Simulation summary

BaPtAs2O8 in C2/m, neutral O vacancy (site 3 of 3), 36-atom cell; HSE06 hybrid DFT; average outward displacement of the defect's nearest neighbors -0.445 Å; maximum host-atom displacement 0.827 Å